Relaxed structures from a DFT study of the aqueous cleavage of the Sc-N bond of Sc(OH)2(H2O)-NHSc(OH)2(H2O) (a cluster model of ScN) by acid hydrolysis with H3O⁺; 3 further explicit waters, hydrolysis

They can include metastable forms and fragments. Learned potentials proposed many of the starting structures.

The products' complex (18 H, 1 N, 10 O and 2 Sc atoms, charge +1, singlet), relaxed in B3LYP-D4 in a continuum of water:
31
pbc="F F F"
O -3.009 0.937 2.067
Sc -1.473 -0.024 1.323
O -0.118 -1.51 0.44
O 0.016 1.263 1.745
N -1.123 -1.183 3.291
Sc 2.082 0.791 -1.663
O 2.056 -1.042 -0.827
O -2.926 -1.72 0.843
O 0.254 1.506 -2.088
O 2.019 1.734 0.276
O 3.809 1.61 -2.117
O 2.08 -0.085 -3.734
O -1.745 0.677 -0.73
H -3.935 0.677 2.159
H -0.117 -2.439 0.711
H -3.877 -1.528 0.845
H -2.766 -2.267 0.057
H -1.175 -0.564 4.104
H 1.332 -0.645 -3.999
H 2.313 -1.819 -1.345
H 2.877 -0.543 -4.047
H -0.015 1.806 -2.968
H 0.76 -1.338 -0.064
H 1.21 1.55 0.901
H 2.817 1.695 0.825
H 4.223 1.698 -2.986
H -0.205 -1.635 3.329
H -0.125 1.992 2.366
H -2.471 1.304 -0.865
H -0.953 1.022 -1.29
H -1.816 -1.92 3.444

The reactants' complex (18 H, 1 N, 10 O and 2 Sc atoms, charge +1, singlet), relaxed in B3LYP-D4 in a continuum of water:
31
pbc="F F F"
O -2.866 0.58 -2.044
Sc -0.966 0.729 -1.517
O 1.062 1.569 -1.205
O -0.308 -1.118 -2.026
N -1.017 0.141 0.598
Sc 0.714 -0.71 1.659
O 0.37 -0.141 3.513
O 1.947 0.774 1.05
O 1.166 -1.935 -0.125
O 2.418 -2.035 2.422
O -1.471 2.883 -0.942
O -0.486 1.579 -3.578
O -0.566 -2.559 2.121
H -3.502 1.307 -2.074
H 1.231 2.511 -1.353
H -1.291 -2.455 2.758
H -0.028 -1.343 -2.924
H -1.801 -0.511 0.709
H 0.04 -0.653 4.263
H 1.472 1.325 -0.295
H 1.173 -2.901 -0.064
H 0.598 -1.682 -0.946
H -0.891 3.352 -0.322
H 3.135 -2.259 1.807
H 2.853 -1.758 3.243
H -2.377 3.081 -0.66
H -1.299 0.971 1.131
H 0.427 1.54 -3.904
H -1.046 1.303 -4.321
H -0.941 -3.054 1.376
H 2.251 1.468 1.651
